Relaxed structures from a DFT study of an As vacancy near the interface of pseudomorphic In0.5Ga0.5As on InP(001)

They can include metastable forms and reference structures, such as a clean host or a free molecule. Learned potentials proposed many of the starting structures, and made any amorphous part.

A periodic cell (As55Ga24In72P40, net moment 1 μB), relaxed in HSE06:
191
Lattice="11.8138 0 0 0 11.8138 0 0 0 35.5036" pbc="T T T"
As 4.385 1.55 0.752
As 10.293 1.547 0.757
As 1.541 4.327 0.753
As 7.447 4.327 0.754
As 4.387 7.455 0.755
As 10.293 7.455 0.751
As 1.539 10.234 0.754
As 7.447 10.233 0.754
Ga 2.962 2.932 2.233
Ga 8.867 2.932 2.233
In 0.006 5.886 2.2
In 5.914 5.885 2.205
Ga 2.961 8.839 2.233
Ga 8.869 8.836 2.232
In 0.006 11.788 2.208
In 5.913 11.794 2.2
As 1.611 1.433 3.686
As 7.513 1.433 3.687
As 4.322 4.417 3.69
As 10.227 4.419 3.686
As 1.608 7.34 3.685
As 7.518 7.339 3.688
As 4.321 10.327 3.685
As 10.229 10.315 3.693
In 0.009 2.92 5.142
In 5.918 8.831 5.142
In 5.916 2.919 5.152
Ga 2.961 5.875 5.17
Ga 8.872 5.873 5.174
In 0.01 8.816 5.157
Ga 2.965 11.782 5.173
Ga 8.867 11.776 5.166
As 4.338 1.436 6.639
As 10.244 1.431 6.617
As 1.596 4.389 6.628
As 7.51 4.387 6.633
As 10.248 7.329 6.646
As 4.336 7.351 6.621
As 1.599 10.3 6.629
As 7.501 10.3 6.633
Ga 2.959 2.911 8.094
Ga 8.879 2.894 8.089
In 0.005 5.83 8.136
In 5.919 5.871 8.098
Ga 2.973 8.822 8.091
Ga 8.877 8.822 8.092
In 0.006 11.768 8.108
In 5.916 11.766 8.129
As 1.596 1.434 9.573
As 7.526 1.433 9.584
As 10.253 4.302 9.601
As 4.332 4.38 9.558
As 1.605 7.348 9.555
As 7.519 7.343 9.56
As 4.324 10.284 9.594
As 10.229 10.293 9.576
In 5.92 2.908 11.037
Ga 8.879 5.83 10.994
Ga 2.965 5.862 11.008
In 0.023 8.82 11.036
Ga 2.939 11.771 11.048
In -0.001 2.808 11.138
In 5.953 8.822 11.057
Ga 8.881 11.77 11.069
As 10.248 7.294 12.447
As 4.333 1.426 12.502
As 1.597 4.392 12.485
As 7.517 4.388 12.497
As 4.344 7.326 12.477
As 1.549 10.329 12.535
As 7.548 10.297 12.551
As 10.278 1.27 12.673
Ga 2.946 2.912 13.937
Ga 8.921 2.929 13.938
Ga 2.95 8.813 13.889
In 0.033 5.884 13.96
In 5.922 5.87 13.976
Ga 8.989 8.797 13.976
In 5.894 11.741 13.984
In 11.726 11.466 14.33
As 1.566 1.466 15.403
As 7.457 1.532 15.398
As 4.263 4.427 15.41
As 10.212 4.431 15.423
As 7.498 7.408 15.402
As 1.541 7.469 15.404
As 4.254 10.307 15.42
In 11.619 9.268 16.399
Ga 2.913 5.969 16.848
Ga 2.922 0.033 16.884
In 0.03 2.993 16.865
In 5.867 3.024 16.931
Ga 8.871 5.975 16.859
In 5.881 8.868 16.858
Ga 8.585 0.365 17.183
As 10.339 7.524 18.123
As 1.443 10.415 18.245
As 4.359 1.422 18.349
As 1.525 4.569 18.333
As 7.453 4.574 18.337
As 4.357 7.328 18.334
As 10.32 1.486 18.405
As 7.403 10.434 18.353
In 11.793 6.068 19.816
In 2.9 8.911 19.841
In 2.94 3.001 19.899
In 8.849 3.052 19.948
In 5.899 5.948 19.936
In 8.909 8.88 19.866
In 0.029 11.801 19.943
In 5.875 0.051 19.971
P 10.368 4.541 21.346
P 1.459 1.536 21.384
P 7.378 1.54 21.398
P 4.432 4.45 21.391
P 1.457 7.454 21.372
P 7.385 7.455 21.363
P 4.398 10.344 21.374
P 10.335 10.352 21.396
In 11.804 3.027 22.849
In 2.939 5.95 22.834
In 8.856 5.965 22.845
In 2.942 0.041 22.85
In 8.857 0.038 22.857
In 5.898 2.994 22.892
In 5.898 8.901 22.862
In 11.81 8.896 22.887
P 4.421 1.501 24.34
P 10.336 1.527 24.319
P 1.478 4.476 24.332
P 7.392 4.478 24.331
P 4.423 7.412 24.324
P 10.33 7.416 24.346
P 1.477 10.378 24.34
P 7.38 10.375 24.332
In 5.902 0.027 25.817
In 11.808 0.043 25.806
In 2.945 2.986 25.812
In 8.857 2.987 25.811
In 5.901 5.94 25.808
In 11.809 5.936 25.817
In 2.953 8.889 25.811
In 8.852 8.894 25.817
P 1.475 1.503 27.288
P 7.384 1.502 27.284
P 4.432 4.455 27.284
P 10.339 4.454 27.29
P 1.478 7.408 27.286
P 7.38 7.407 27.287
P 4.432 10.359 27.289
P 10.338 10.37 27.282
In 2.95 0.019 28.766
In 8.858 0.021 28.767
In 5.904 2.973 28.763
In 11.811 2.972 28.768
In 2.952 5.926 28.766
In 8.857 5.926 28.767
In 5.904 8.878 28.768
In 11.811 8.883 28.76
P 4.429 1.496 30.238
P 10.335 1.495 30.241
P 1.486 4.435 30.24
P 7.391 4.434 30.239
P 4.428 7.401 30.241
P 10.336 7.405 30.236
P 1.484 10.342 30.239
P 7.392 10.342 30.239
In 0 0.006 31.701
In 5.907 0.006 31.7
In 2.954 2.959 31.737
In 8.86 2.96 31.737
In 0 5.914 31.699
In 5.907 5.912 31.701
In 2.953 8.867 31.736
In 8.861 8.867 31.736
P 1.476 1.455 33.194
P 7.384 1.454 33.195
P 10.349 4.45 33.194
P 4.441 4.45 33.195
P 1.477 7.362 33.194
P 7.384 7.362 33.193
P 4.441 10.357 33.194
P 10.348 10.357 33.195
In 0.003 2.946 34.653
In 5.91 2.947 34.651
In 2.956 5.9 34.699
In 8.863 5.899 34.698
In 0.003 8.854 34.651
In 5.91 8.854 34.652
In 2.955 11.807 34.699
In 8.863 11.807 34.7

A periodic cell (As111Ga48In144P80, charge +3), relaxed in HSE06:
383
Lattice="11.8138 11.8138 0 -11.8138 11.8138 0 0 0 35.5036" pbc="T T T"
As -1.536 1.568 0.741
As 1.534 4.335 0.741
As -7.442 7.474 0.742
As -1.536 7.473 0.74
As 4.371 7.474 0.742
As -4.371 10.241 0.743
As 1.535 10.242 0.741
As 7.442 10.243 0.741
As -7.443 13.38 0.742
As -1.535 13.379 0.744
As 4.372 13.381 0.741
As -4.371 16.148 0.743
As 1.537 16.148 0.743
As 7.442 16.149 0.741
As -1.535 19.287 0.742
As 1.536 22.056 0.742
Ga 2.952 2.95 2.217
In -5.906 5.904 2.166
In -0.001 5.904 2.165
Ga -2.954 8.854 2.219
Ga 2.951 8.857 2.219
In -5.907 11.81 2.166
In 0.001 11.809 2.169
In 5.906 11.811 2.165
In 11.813 11.811 2.164
Ga -2.955 14.761 2.22
Ga 2.954 14.763 2.22
Ga 8.859 14.765 2.218
In -5.909 17.716 2.165
In 0 17.717 2.166
Ga -2.955 20.67 2.217
Ga 2.953 20.671 2.219
As 4.307 4.45 3.663
As -1.599 4.452 3.663
As -4.309 7.352 3.667
As 1.595 7.355 3.664
As -7.503 10.357 3.663
As -1.595 10.352 3.663
As 4.308 10.36 3.662
As 10.216 10.358 3.661
As -10.218 13.261 3.663
As -4.31 13.259 3.665
As 1.6 13.26 3.665
As 7.504 13.263 3.664
As -1.596 16.262 3.663
As 4.312 16.265 3.664
As -4.311 19.167 3.662
As 1.599 19.167 3.664
In -0.001 2.952 5.093
Ga -2.952 5.901 5.148
Ga 2.95 5.901 5.141
In -5.907 8.854 5.099
In -0.001 8.852 5.103
In 5.901 8.853 5.092
Ga -8.858 11.809 5.14
Ga -2.953 11.801 5.14
Ga 2.954 11.808 5.147
Ga 8.86 11.808 5.139
In -5.912 14.759 5.096
In 0.001 14.76 5.098
In 5.908 14.763 5.1
Ga -2.957 17.709 5.138
Ga 2.956 17.714 5.144
In -0.001 20.669 5.093
As -4.322 4.414 6.603
As 1.581 4.415 6.597
As -1.585 7.384 6.603
As 4.318 7.388 6.593
As -10.226 10.318 6.592
As -4.32 10.316 6.596
As 1.585 10.322 6.598
As 7.486 10.322 6.59
As -7.495 13.293 6.599
As -1.58 13.283 6.589
As 4.324 13.298 6.6
As 10.227 13.298 6.592
As -4.325 16.224 6.593
As 1.591 16.224 6.596
As -1.583 19.194 6.589
As 4.326 19.198 6.599
In -11.801 11.82 8.031
In -5.899 11.81 8.045
In 5.908 11.808 8.049
Ga -2.96 14.739 8.038
In -5.918 17.706 8.041
In 0.003 17.709 8.043
Ga -2.969 20.651 8.031
Ga 2.953 2.952 8.054
In -5.904 5.902 8.06
In 0.003 5.901 8.059
Ga 2.947 8.849 8.054
Ga -2.951 8.854 8.062
In 0.002 11.806 8.057
Ga 2.956 14.76 8.064
Ga 8.863 14.76 8.057
Ga 2.956 20.666 8.051
As -1.6 4.428 9.54
As 4.311 4.425 9.533
As -4.312 7.374 9.538
As 1.588 7.379 9.537
As -7.483 10.322 9.523
As -1.592 10.335 9.532
As 4.306 10.343 9.525
As 10.222 10.328 9.493
As -10.227 13.283 9.537
As -4.315 13.278 9.533
As 1.597 13.279 9.536
As 7.496 13.284 9.54
As -1.578 16.203 9.5
As 4.319 16.24 9.54
As -4.322 19.181 9.524
As 1.6 19.179 9.529
Ga 8.872 11.782 10.943
Ga -2.979 17.639 10.924
In -0.014 20.668 10.934
In 0.001 2.964 10.988
Ga -2.949 5.912 11.008
Ga 2.949 5.9 10.986
In 5.87 8.834 10.96
In -5.893 8.858 10.999
In -0.004 8.861 10.993
Ga -8.823 11.819 10.96
Ga -2.952 11.805 10.993
Ga 2.948 11.805 11.004
In 0 14.745 10.996
In -5.913 14.754 10.982
In 5.908 14.765 11.003
Ga 2.958 17.712 11.003
As -10.192 10.279 12.432
As -1.548 19.097 12.391
As -4.323 4.435 12.48
As 1.581 4.438 12.48
As -1.586 7.384 12.477
As 4.312 7.371 12.475
As -4.315 10.339 12.475
As 1.576 10.342 12.474
As 7.471 10.362 12.464
As -7.49 13.278 12.479
As -1.583 13.27 12.472
As 4.327 13.279 12.476
As 10.176 13.274 12.49
As -4.327 16.233 12.468
As 1.591 16.234 12.468
As 4.333 19.183 12.473
Ga -3.272 20.305 13.556
In -11.482 12.12 13.67
Ga 2.995 2.996 13.912
Ga -8.798 8.865 13.936
Ga -2.948 8.866 13.93
Ga 2.928 8.85 13.912
Ga -2.963 14.737 13.908
Ga 2.947 14.75 13.929
In -5.926 17.696 13.941
Ga -2.941 3.014 13.957
In -5.893 5.915 13.974
In 0.009 5.932 13.955
In -5.885 11.818 13.954
In -0.005 11.806 13.97
In 5.853 11.79 13.992
In -0.013 17.649 13.97
As 4.324 4.417 15.441
As -1.598 4.455 15.426
As -4.308 7.415 15.423
As 1.593 7.414 15.426
As -7.47 10.313 15.421
As -1.597 10.314 15.422
As 4.259 10.316 15.421
As -4.306 13.308 15.422
As 1.591 13.31 15.419
As 7.469 13.341 15.398
As -1.597 16.175 15.416
As 4.309 16.221 15.402
As -4.319 19.215 15.442
As 1.631 19.173 15.361
As -10.166 13.375 15.483
Ga -2.938 17.664 16.839
In -0.008 3.034 16.916
Ga -2.964 5.937 16.89
Ga 2.955 5.928 16.868
In -5.887 8.857 16.937
In -0.006 8.868 16.922
In 5.855 8.887 16.893
Ga -8.793 11.812 16.859
Ga -2.949 11.808 16.869
Ga 2.925 11.826 16.888
In 0.006 14.744 16.936
In -5.888 14.763 16.918
Ga 2.98 17.687 16.886
In 5.864 14.804 16.951
In 0.339 20.382 17.224
Ga 8.526 12.216 17.252
As -4.38 4.537 18.361
As 1.549 4.545 18.366
As -1.535 7.304 18.362
As 4.38 7.302 18.356
As -4.365 10.434 18.359
As 1.526 10.431 18.361
As 7.41 10.413 18.384
As -10.257 10.5 18.385
As -7.43 13.209 18.362
As -1.539 13.192 18.359
As 4.357 13.205 18.364
As 10.322 13.279 18.423
As -4.366 16.345 18.354
As 1.525 16.338 18.356
As -1.588 19.113 18.356
As 4.364 19.115 18.355
In 2.96 2.964 19.922
In -2.952 8.869 19.93
In 2.948 8.87 19.921
In -2.95 14.764 19.917
In 2.943 14.777 19.939
In -2.975 3.029 19.989
In -5.917 5.92 19.981
In 0.002 5.93 19.973
In 5.91 5.914 19.966
In -8.831 8.865 19.959
In 8.87 8.89 19.981
In -5.892 11.818 19.969
In -0.005 11.815 19.976
In 5.861 11.839 20.013
In 11.799 11.817 20.042
In -0.001 17.71 19.988
P 1.478 1.516 21.422
P -1.457 4.445 21.442
P -4.439 7.414 21.415
P 1.476 7.416 21.416
P 7.375 7.413 21.415
P -7.367 10.336 21.424
P -1.472 10.32 21.419
P 4.422 10.314 21.43
P -4.434 13.321 21.413
P 1.464 13.316 21.416
P 7.372 13.324 21.423
P -7.372 16.232 21.409
P -1.481 16.227 21.414
P 4.431 16.231 21.417
P 1.464 19.229 21.412
P -1.474 22.14 21.46
In 0.002 2.967 22.933
In -2.96 5.932 22.899
In 2.956 5.915 22.879
In -5.903 8.864 22.926
In 0.001 8.869 22.919
In 5.904 8.868 22.928
In -8.858 11.825 22.893
In -2.953 11.82 22.881
In 2.942 11.825 22.892
In 8.843 11.838 22.913
In -5.904 14.774 22.915
In -0.001 14.772 22.92
In 5.896 14.782 22.93
In -2.955 17.728 22.888
In 2.951 17.726 22.887
In 0.011 20.668 22.946
P -1.48 1.483 24.372
P -4.427 4.447 24.366
P 1.489 4.448 24.366
P -1.479 7.391 24.37
P 4.425 7.38 24.364
P 1.479 10.35 24.367
P 7.383 10.35 24.372
P -10.328 10.354 24.37
P -4.425 10.353 24.363
P -7.385 13.295 24.364
P -1.485 13.291 24.361
P 4.421 13.29 24.366
P -4.427 16.258 24.362
P 1.477 16.258 24.363
P -1.485 19.193 24.37
P 4.421 19.198 24.362
In 2.955 2.961 25.847
In -5.911 5.914 25.846
In 0 5.915 25.846
In 5.907 5.912 25.846
In -2.955 8.871 25.847
In 2.953 8.866 25.844
In -5.907 11.82 25.845
In -0.004 11.822 25.844
In -2.955 14.773 25.843
In 2.949 14.775 25.846
In -0.001 0.006 25.852
In -2.957 2.966 25.851
In -8.858 8.865 25.85
In 8.859 8.866 25.851
In 5.9 11.822 25.852
In -0.001 17.722 25.851
P 1.477 1.483 27.308
P -1.474 4.438 27.309
P 4.433 4.435 27.309
P -4.433 7.39 27.306
P 1.477 7.389 27.308
P 7.381 7.387 27.309
P -7.381 10.344 27.308
P -1.476 10.345 27.309
P 4.429 10.34 27.31
P 10.338 10.342 27.31
P -4.432 13.296 27.307
P 1.473 13.296 27.307
P 7.381 13.296 27.309
P -1.478 16.247 27.309
P 4.429 16.25 27.308
P 1.474 19.202 27.308
In -0.001 2.958 28.785
In -2.955 5.913 28.784
In 2.953 5.911 28.785
In -5.907 8.864 28.785
In -0.001 8.865 28.783
In 5.905 8.864 28.786
In -8.861 11.818 28.786
In -2.955 11.819 28.786
In 2.95 11.818 28.785
In 8.858 11.819 28.787
In -5.907 14.771 28.785
In -0.002 14.77 28.785
In 5.904 14.772 28.785
In -2.955 17.724 28.787
In 2.951 17.725 28.786
In -0.001 20.677 28.787
P -1.482 1.487 30.25
P -4.426 4.427 30.249
P -7.39 7.394 30.25
P -1.482 7.395 30.249
P 4.424 13.3 30.25
P 1.482 4.426 30.25
P 4.425 7.393 30.251
P -10.332 10.333 30.251
P -4.425 10.333 30.25
P 1.481 10.333 30.25
P 7.388 10.332 30.251
P -7.389 13.301 30.251
P -1.483 13.301 30.252
P -4.425 16.239 30.252
P 1.481 16.239 30.251
P -1.482 19.207 30.252
In -0.001 0.002 31.704
In -2.955 2.956 31.74
In 2.953 2.955 31.742
In -5.908 5.909 31.703
In -0.001 5.909 31.703
In 5.906 5.908 31.705
In -8.861 8.862 31.742
In -2.954 8.862 31.741
In 2.952 8.862 31.741
In 8.859 8.862 31.742
In -5.908 11.815 31.705
In -0.001 11.815 31.704
In 5.905 11.816 31.704
In -2.954 14.768 31.744
In 2.952 14.769 31.742
In -0.001 17.721 31.706
P -1.471 4.452 33.193
P 4.436 4.452 33.195
P -4.437 7.363 33.194
P 1.47 7.362 33.194
P -7.378 10.359 33.195
P -1.471 10.359 33.194
P 4.436 10.359 33.194
P 10.343 10.359 33.194
P -10.343 13.269 33.194
P -4.436 13.268 33.196
P 1.47 13.269 33.195
P 7.377 13.27 33.193
P -1.471 16.265 33.197
P 4.436 16.266 33.194
P -4.436 19.176 33.196
P 1.471 19.176 33.195
In -0.002 2.953 34.64
In -5.908 8.86 34.641
In -0.001 8.86 34.641
In 5.905 8.859 34.641
In -5.908 14.766 34.642
In -0.001 14.765 34.643
In 5.906 14.767 34.64
In -0.001 20.673 34.641
In -2.955 5.906 34.687
In 2.952 5.906 34.688
In -8.861 11.813 34.688
In -2.954 11.812 34.69
In 2.953 11.813 34.689
In 8.859 11.814 34.688
In -2.955 17.719 34.69
In 2.953 17.72 34.689

A periodic cell (As111Ga48In144P80, charge +2, net moment 1 μB), relaxed in HSE06:
383
Lattice="11.8138 11.8138 0 -11.8138 11.8138 0 0 0 35.5036" pbc="T T T"
As -1.534 1.565 0.742
As 1.535 4.333 0.743
As -7.439 7.47 0.746
As -1.535 7.47 0.743
As 4.371 7.471 0.745
As -4.37 10.238 0.747
As 1.534 10.24 0.746
As 7.442 10.241 0.744
As -7.442 13.378 0.745
As -1.534 13.375 0.75
As 4.372 13.378 0.744
As -4.372 16.146 0.747
As 1.537 16.147 0.747
As 7.444 16.147 0.743
As -1.534 19.285 0.745
As 1.537 22.054 0.744
In -0.002 5.9 2.172
Ga -2.953 8.849 2.227
Ga 2.951 8.853 2.225
In -5.908 11.806 2.172
In -0.001 11.803 2.18
In 5.906 11.808 2.172
Ga -8.862 14.76 2.223
Ga -2.955 14.758 2.227
Ga 2.955 14.76 2.227
Ga 8.86 14.76 2.223
In -5.91 17.713 2.174
In 0 17.714 2.173
In 5.909 17.713 2.174
Ga -2.955 20.668 2.223
Ga 2.954 20.667 2.224
In 0 23.622 2.17
As -1.597 4.445 3.669
As 4.306 4.445 3.671
As -4.306 7.346 3.674
As 1.595 7.349 3.67
As -1.596 10.344 3.676
As -7.502 10.352 3.67
As 4.309 10.354 3.669
As 10.218 10.353 3.667
As -10.217 13.257 3.669
As -4.311 13.255 3.672
As 1.6 13.256 3.672
As 7.505 13.258 3.668
As -1.596 16.259 3.67
As 4.315 16.258 3.672
As -4.311 19.165 3.668
As 1.6 19.163 3.67
In -0.001 2.943 5.106
In -5.906 8.849 5.109
In -0.002 8.84 5.12
In 5.903 8.849 5.105
Ga 8.862 11.804 5.149
In -5.914 14.753 5.109
In 0 14.756 5.108
In 5.912 14.757 5.113
Ga -2.957 17.708 5.149
In 0.001 20.664 5.104
Ga -2.951 5.892 5.159
Ga 2.947 5.894 5.153
Ga -8.86 11.803 5.151
Ga -2.957 11.796 5.153
Ga 2.956 11.803 5.157
Ga 2.957 17.71 5.153
As -4.316 4.403 6.615
As 1.579 4.407 6.608
As -1.58 7.366 6.621
As 4.317 7.382 6.601
As -10.226 10.312 6.602
As -4.324 10.311 6.61
As 1.584 10.316 6.607
As 7.49 10.317 6.6
As -7.496 13.285 6.61
As -1.582 13.279 6.597
As 4.33 13.287 6.61
As 10.23 13.288 6.604
As -4.326 16.221 6.6
As 1.591 16.219 6.603
As -1.583 19.192 6.599
As 4.328 19.192 6.606
In -0.004 5.871 8.09
Ga -2.95 8.844 8.072
Ga 2.947 8.842 8.067
In -11.807 11.805 8.054
In -5.912 11.797 8.069
In 0 11.8 8.068
In 5.916 11.801 8.069
Ga -2.962 14.737 8.05
Ga 8.869 14.749 8.079
Ga -8.867 14.755 8.071
Ga 2.959 14.753 8.071
In -5.92 17.701 8.055
In 0.003 17.706 8.055
In 5.914 17.708 8.069
Ga -2.96 20.654 8.053
Ga 2.959 20.66 8.066
As 4.308 4.417 9.542
As -4.305 7.362 9.545
As 1.584 7.37 9.545
As -1.595 10.329 9.54
As 4.309 10.334 9.537
As 10.223 10.321 9.523
As -4.32 13.274 9.54
As 1.597 13.275 9.541
As -1.583 16.203 9.51
As 4.324 16.229 9.544
As -4.323 19.178 9.53
As 1.602 19.172 9.534
As -1.584 4.382 9.583
As -7.501 10.318 9.551
As -10.23 13.271 9.551
As 7.509 13.27 9.559
Ga -2.978 17.646 10.942
Ga -2.944 5.891 11.016
Ga 2.94 5.887 10.999
In 5.875 8.828 10.98
In -5.888 8.85 11.002
In -0.007 8.852 11.003
Ga -8.857 11.811 11.006
Ga -2.955 11.803 11.005
Ga 2.95 11.802 11.012
Ga 8.892 11.794 10.995
In -5.918 14.747 10.997
In 0.001 14.746 11.003
In 5.916 14.757 11.011
Ga 2.967 17.706 11.007
In 0.012 20.671 10.963
In -0.001 2.889 11.062
As -1.543 19.099 12.396
As -4.31 4.414 12.491
As 1.575 4.424 12.489
As -1.587 7.372 12.483
As 4.305 7.363 12.48
As -10.218 10.294 12.481
As -4.319 10.338 12.482
As 1.573 10.339 12.477
As 7.473 10.354 12.475
As -7.494 13.269 12.488
As -1.585 13.273 12.477
As 4.329 13.275 12.482
As -4.332 16.233 12.473
As 1.593 16.233 12.469
As 4.352 19.168 12.471
As 10.235 13.178 12.583
Ga -3.226 20.338 13.597
Ga -2.921 2.964 13.943
Ga -8.811 8.843 13.912
Ga 2.923 8.845 13.917
Ga -2.951 8.86 13.931
Ga -2.96 14.748 13.918
Ga -8.857 14.765 13.917
Ga 2.951 14.754 13.931
In -5.938 17.686 13.95
In -5.884 5.899 13.977
In 0.001 5.913 13.967
In -5.898 11.807 13.971
In -0.007 11.807 13.972
In 5.858 11.785 13.998
In 0.008 17.669 13.976
In 0.082 23.542 14.056
As -1.601 4.428 15.429
As 4.302 4.396 15.436
As -4.309 7.412 15.424
As 1.589 7.406 15.427
As -7.499 10.315 15.422
As -1.6 10.313 15.422
As 4.254 10.315 15.423
As -4.307 13.31 15.42
As 1.587 13.315 15.418
As 7.464 13.34 15.404
As -1.601 16.201 15.413
As 4.293 16.238 15.408
As -4.328 19.213 15.434
As 1.611 19.214 15.368
As -10.203 13.323 15.46
In 0.017 3.011 16.906
Ga -2.961 5.926 16.879
Ga 2.957 5.922 16.867
In -5.9 8.869 16.919
In -0.008 8.865 16.919
In 5.861 8.891 16.889
Ga -8.808 11.845 16.876
Ga -2.951 11.814 16.868
Ga 2.921 11.829 16.884
In -5.878 14.781 16.915
In -0.002 14.76 16.923
In 5.858 14.809 16.943
Ga -2.919 17.714 16.852
Ga 2.949 17.727 16.881
In 0.114 20.742 16.856
Ga 8.57 12.184 17.213
As -4.352 16.366 18.344
As 1.52 16.351 18.344
As 4.364 19.123 18.346
As -1.527 19.218 18.252
As -4.385 4.539 18.357
As 1.548 4.544 18.365
As -1.538 7.3 18.358
As 4.382 7.305 18.35
As -4.369 10.435 18.352
As 1.522 10.432 18.358
As 7.412 10.42 18.374
As -10.267 10.498 18.354
As -7.41 13.225 18.363
As -1.54 13.202 18.352
As 4.349 13.212 18.359
As 10.323 13.285 18.42
In 2.968 2.969 19.916
In -8.86 8.872 19.915
In -2.955 8.87 19.919
In 2.95 8.872 19.912
In -2.945 14.784 19.909
In 2.935 14.79 19.925
In -0.005 17.785 19.912
In -2.925 20.692 19.934
In 0.005 0.006 20.013
In -2.976 3.027 19.975
In -5.922 5.927 19.969
In 0.002 5.929 19.966
In 5.918 5.921 19.958
In -5.889 11.825 19.966
In -0.009 11.822 19.966
In 5.866 11.846 19.995
P 1.48 1.523 21.416
P -1.461 4.447 21.437
P -4.443 7.419 21.409
P 1.476 7.419 21.411
P 7.386 7.427 21.398
P -7.381 10.337 21.401
P -1.475 10.324 21.412
P 4.423 10.323 21.42
P -4.427 13.332 21.406
P 1.46 13.326 21.408
P 7.37 13.329 21.417
P -7.367 16.241 21.406
P 4.426 16.238 21.409
P -1.467 16.273 21.371
P 1.461 19.243 21.398
P -1.473 22.147 21.433
In 0.003 2.97 22.922
In -2.963 5.936 22.889
In 2.959 5.92 22.871
In -5.913 8.876 22.907
In -0.001 8.873 22.909
In 5.911 8.875 22.91
In -8.854 11.829 22.878
In -2.952 11.829 22.871
In 2.94 11.832 22.878
In 8.85 11.837 22.891
In -5.9 14.782 22.907
In -0.008 14.803 22.888
In 5.893 14.787 22.918
In -2.949 17.738 22.867
In 2.944 17.738 22.869
In 0.006 20.684 22.925
P -1.48 13.31 24.343
P -1.481 1.485 24.363
P -4.43 4.45 24.36
P 1.489 4.453 24.36
P -1.481 7.395 24.364
P 4.43 7.389 24.354
P -10.328 10.361 24.361
P -4.428 10.359 24.352
P 1.478 10.356 24.359
P 7.386 10.357 24.363
P -7.383 13.3 24.356
P 4.419 13.295 24.359
P -4.42 16.268 24.351
P 1.475 16.268 24.352
P -1.483 19.203 24.36
P 4.418 19.205 24.352
In 0 0.011 25.841
In -2.958 2.967 25.84
In 2.957 2.965 25.837
In -5.915 5.92 25.835
In 0 5.919 25.837
In 5.91 5.918 25.834
In -8.86 8.871 25.839
In -2.958 8.877 25.835
In 2.954 8.872 25.833
In 8.86 8.871 25.841
In -5.906 11.825 25.835
In -0.004 11.834 25.828
In 5.9 11.826 25.84
In -2.953 14.781 25.831
In 2.945 14.782 25.833
In -0.002 17.731 25.839
P 1.478 1.487 27.303
P -1.475 4.44 27.303
P 4.435 4.441 27.302
P -4.434 7.394 27.299
P 1.478 7.394 27.301
P 7.383 7.393 27.304
P -7.381 10.348 27.302
P 4.43 10.345 27.304
P 10.339 10.346 27.305
P -1.476 10.353 27.298
P -4.429 13.302 27.299
P 1.473 13.302 27.301
P 7.381 13.3 27.303
P -1.476 16.253 27.303
P 4.427 16.254 27.301
P 1.475 19.207 27.303
In -0.001 2.961 28.778
In -2.956 5.916 28.777
In 2.954 5.915 28.778
In -5.908 8.868 28.778
In -0.002 8.871 28.773
In 5.905 8.867 28.779
In -8.86 11.821 28.78
In -2.955 11.824 28.778
In 2.949 11.822 28.778
In 8.858 11.821 28.78
In -5.906 14.775 28.778
In -0.002 14.775 28.779
In 5.902 14.775 28.777
In -2.954 17.727 28.781
In 2.95 17.728 28.78
In -0.001 20.681 28.781
P -1.481 1.489 30.247
P -4.426 4.429 30.245
P 1.483 4.429 30.246
P -7.389 7.396 30.247
P -1.482 7.398 30.243
P 4.425 7.396 30.248
P -10.331 10.335 30.248
P -4.424 10.336 30.246
P 1.481 10.336 30.246
P 7.388 10.335 30.248
P -7.387 13.303 30.247
P -1.482 13.303 30.249
P 4.423 13.303 30.247
P -4.424 16.241 30.249
P 1.481 16.242 30.249
P -1.482 19.209 30.25
In -0.001 0.003 31.702
In -2.956 2.957 31.737
In 2.953 2.957 31.738
In -5.909 5.91 31.701
In -0.001 5.911 31.698
In 5.906 5.91 31.703
In -8.861 8.863 31.74
In -2.954 8.864 31.738
In 2.951 8.864 31.738
In 8.859 8.863 31.741
In -5.907 11.817 31.702
In -0.002 11.817 31.703
In 5.904 11.817 31.702
In -2.954 14.77 31.742
In 2.951 14.77 31.74
In -0.002 17.722 31.705
P -1.47 4.453 33.191
P 4.436 4.452 33.195
P -4.435 7.363 33.192
P 1.47 7.363 33.193
P -7.376 10.359 33.195
P -1.471 10.359 33.194
P 4.435 10.359 33.194
P 10.344 10.359 33.194
P -10.342 13.27 33.193
P -4.435 13.269 33.197
P 1.47 13.269 33.196
P 7.377 13.27 33.193
P -1.47 16.265 33.198
P 4.436 16.266 33.194
P -4.436 19.176 33.196
P 1.472 19.176 33.196
In -0.001 2.953 34.641
In -5.907 8.858 34.644
In -0.002 8.858 34.643
In 5.904 8.859 34.644
In -5.908 14.765 34.644
In -0.001 14.764 34.648
In 5.906 14.766 34.643
In -0.001 20.673 34.644
In -2.955 5.905 34.688
In 2.951 5.905 34.69
In -8.861 11.812 34.69
In -2.954 11.811 34.693
In 2.951 11.812 34.692
In 8.858 11.813 34.689
In -2.956 17.718 34.693
In 2.953 17.718 34.692
